Calculated properties

HF<sub>2</sub>⁻-mediated Ta–O bond scission in the Ta<sub>2</sub>O<sub>5</sub> model cluster TaO(OH)<sub>2</sub>-OTaO(OH)<sub>2</sub> in water, pathway with the entering group first bound to the metal, at 1 M etchant with 2 more explicit waters by B3LYP-D4/C-PCM (remark: this method missed its lab check; the metal has fewer neighbors than in many solids, so may react far more easily than its film; the metal may hold too few waters; ωB97M-V's barriers on metals are below measured ones; forms with a further bridge, which can be much lower, were left out) → free energy rise between the two structures that determine the ωB97M-V barrier (25 °C) 68.1 kJ mol⁻¹
amorphous In-Zn oxide (In:Zn = 5:1), In atom (bonded to 6 O; 2.99 Å from the defect) at an O vacancy holding one H (charge -1; as H on metal; the missing O was bonded to 4 In; nearest metals In at 1.7 Å, In at 2.4 Å, In at 2.4 Å, In at 2.8 Å and Zn at 3.4 Å) by LAK on r2SCAN geometries (remark: such values missed their lab check, which had only other elements; a learned potential made the glass; metals trap two of the electrons, and in HSE06 such forms are almost never as stable as charge +1) → nuclear quadrupole interaction constant C_Q(¹¹⁵In) 168 MHz
β-Si<sub>3</sub>N<sub>4</sub>(0001) slab capped with 6.0 NH<sub>2</sub>/nm² and 6.0 NH/nm², etch step (*N)2Si(OH)2 + HF(g) → (*N)SiF(OH)2 + *NH (HF breaking the Si-N back bond; once the site has reacted with 1 H2O; the site also has a dative bond to *NH2), 1.50 nm² supercell by RPBE//r2SCAN+rVV10 (remark: r2SCAN+rVV10 missed its lab check on barriers; a higher saddle may lie on the way; a lower path may exist; includes the relief of any strain from the step before) → intrinsic activation barrier (referenced to the adsorbed reactants) 1.59 eV, E<sub>TS</sub> (relative to separated reactants) 1.05 eV
non-crystalline Ga<sub>2</sub>O<sub>3</sub>, O atom (bonded to 3 Ga; 3.13 Å from the defect) at interstitial H (charge -1; as a hydroxyl; nearest metals Ga at 2.4 Å, Ga at 2.5 Å, Ga at 2.7 Å, Ga at 2.9 Å and Ga at 3.2 Å) by LAK on r2SCAN geometries (remark: such values missed their lab check; a learned potential made the glass; metals trap two of the electrons; includes a lasting rearrangement of the glass) → NQCC C_Q for ¹⁷O 6.45 MHz
OH-terminated amorphous InGaZnO<sub>4</sub> (6.9 OH nm⁻²), N atom (in C8H20N2OTa; bonded to 2 C and Ta) of the adsorbed product of the step O-Ta(NtBu)(NEt2)2* + H2O → O-Ta(NtBu)(NEt2)(OH)* + HNEt2 (earlier: Ta(NtBu)(NEt2)3 binds at O-H and loses NEt2 as HNEt2), θ = 0.86 nm⁻² by PBEsol ΔSCF on r2SCAN+rVV10 geometries (remark: not checked against measurements; one small patch, and a learned potential made the glass; the surface is metastable, as it has a lower form; the product may have lower forms) → N 1s CLS vs. N bonded to 2 C and Ta in the free Ta(NtBu)(NEt2)3 molecule -0.80 eV
Ru(0001) with one hcp-bound O atom per four top-layer Ru atoms (2×2 periodicity), surface Ru atom (bonded to O and 9 Ru, and to Ru of the adsorbate; 1.2 Å below the adsorbate-free surface's top heavy atom; one of 2 alike) beside reacted (benzene)(1,3-cyclohexadiene)ruthenium (split into C6H8Ru (on O and Ru) and C6H6 (with no bond to the surface)), θ = 0.99 nm⁻² by PBEsol ΔSCF on r2SCAN+rVV10 geometries (remark: its lab check passed, but had no case like this; other products may be lower) → BE(Ru 3d5/2) relative to the Fermi edge with single-line experimental calibration 280.11 eV, Ru 3d5/2 core-level shift with respect to the substrate line 0.12 eV
hydroxylated monoclinic HfO<sub>2</sub> (-111) with terminal and bridging OH densities of 2.3 and 2.3 nm⁻² respectively, reaction O-H* + O-AlMe2* → (O)2AlMe* + CH4 (later ligand exchange; following O-H* + AlMe3 → O-AlMe2* + CH4; the grafted Al is bonded to one O and one OH of the surface), 1.31 nm² surface cell by transition-state theory on r2SCAN+rVV10 (remark: this method missed its lab check on barriers) → base-10 logarithm of the rate constant in s⁻¹ for crossing the activation barrier at 100 °C -2.8, base-10 logarithm of the rate constant in s⁻¹ for crossing the activation barrier at 200 °C 0.6, base-10 logarithm of the rate constant in s⁻¹ for crossing the activation barrier at 300 °C 2.8, base-10 logarithm of the rate constant in s⁻¹ for crossing the activation barrier at 400 °C 4.4
hydroxylated wurtzite-phase ZnO(10-10) carrying 3.0 terminal and 3.0 bridging OH with 3.0 co-adsorbed H<sub>2</sub>O per nm², surface O atom (bonded to H and Zn, and to Sn of the adsorbate; donating an H bond to O; 0.1 Å below the adsorbate-free surface's top heavy atom; one of 2 alike) beside the adsorbed product of the step O-H* + Sn(NMe2)4 → O-Sn(NMe2)3* + HNMe2, θ = 0.75 nm⁻² by r2SCAN ΔSCF on r2SCAN+rVV10 geometries (remark: its lab check passed, but had no case like this; the product may have lower forms) → E<sub>B</sub>(O 1s) (adsorbate-free surface E<sub>vac</sub> = 0, calibrated to one experimental line) 535.91 eV, O 1s core-level shift with respect to the substrate line 0.96 eV, initial-state contribution to the O 1s core-level shift relative to the substrate peak 0.18 eV, O 1s XPS shift due to final-state effects, measured from the substrate's own peak 0.78 eV
Ge(100)-(2×1)-H with singly H-terminated dimer atoms, reaction Ge-H* + GaMe3 → Ge-GaMe2* + CH4 (ligand exchange on a hydrogen-ended surface), surface cell area 1.28 nm² by r2SCAN+rVV10 → ΔE<sub>ZPE</sub> of the intrinsic activation barrier (adsorbed state → TS) -0.02 eV, zero-point energy correction to the transition-state energy relative to the separated reactants 0.03 eV, ZPE contribution to the adsorption energy of the precursor state before reaction 0.04 eV, zero-point vibrational energy (ZPVE) correction to the reaction energy between separated reactants and separated products 0.10 eV
bilayer of GaSe-type GaInS2 (S-Ga-In-S from the bottom) on ZrS2 in AbC AbbA stacking, sites labeled bottom to top, uppercase for anions and lowercase for cations, strained to the same lattice parameter by DFT-LDA (remark: not checked against measurements) → vacuum-aligned VBM (upper-side vacuum) -6.625 eV, conduction-band minimum (CBM) measured from the upper-surface vacuum level -5.920 eV
clean (010)-oriented NiSi surface (Pnma convention, b shorter than a and c), surface Ni atom (bonded to 4 Si, and to S of the adsorbate; 0.2 Å above the adsorbate-free surface's top heavy atom) beside intact adsorbed SO2, θ = 0.89 nm⁻² by RPBE ΔSCF on r2SCAN+rVV10 geometries (remark: its lab check passed, but had no case like this; the thin slab distorts; the surface is metastable, as it has a lower form) → Ni 2p3/2 core-level shift with respect to the substrate line -0.56 eV
the second transition state in the aqueous cleavage of the Zr-N bond of ZrF3-NHZr(OH)3 (a cluster model of the oxidised surface of a nitride of Zr) by HF with H3O⁺, 3 further explicit waters, etchant at 1 mol/L, its parts already together, a path on which the metal first binds the new group; at this point: Zr-N breaks by B3LYP-D4/C-PCM → Zr–N_LG distance (LG: leaving group) 3.410 Å, modulus of the imaginary frequency ω<sub>i</sub> 74 cm⁻¹